GaN, interstitial Ti atom ($\mathrm{Ti_{i}}$), charge +2, spin 1, about C3v symmetry, nucleus: Ga with 4 N at 1.94 to 1.98 Å, 3.79 Å from the atom with the most spin, mean of 3 alike by DD-PBE0 on HSE06 geometries -> quadrupole coupling eQVzz/h of ⁶⁹Ga 8.93 MHz, net spin on the atom (in its Voronoi cell) 0.004 electrons
β-Ga$_{2}$O$_{3}$ (C2/m, #12), vacant O site (VO), charge +1, spin 1/2, on the O site with 3 Ga at a mean 1.91 Å, about Cs symmetry, nucleus: Ga with 5 O at 1.90 to 2.03 Å, 3.49 Å from the atom with the most spin, mean of 2 alike by r2SCAN on HSE06 geometries (remark: this charge is never the stable one) -> quadrupole coupling eQVzz/h of ⁶⁹Ga 27.7 MHz, net spin on the atom (in its Voronoi cell) 0.064 electrons
ZnGaInO$_{4}$ (P2/m, #10), defect pair of Sn at the In position and a vacant Ga site (SnIn–VGa), Ga and Zn ordered in rows, charge -1, spin 1/2, on the In site with 6 O at a mean 2.19 Å, about C1 symmetry, nucleus: Ga with 5 O at 1.81 to 2.14 Å, 2.14 Å from the atom with the most spin by HSE06 -> quadrupole coupling eQVzz/h of ⁶⁹Ga -20.0 MHz, field-gradient asymmetry η 0.26, net spin on the atom (in its Voronoi cell) -0.006 electrons, net s spin on the atom (in its PAW sphere) -0.003 electrons, net p spin on the atom (in its PAW sphere) -0.005 electrons, net d spin on the atom (in its PAW sphere) 0.001 electrons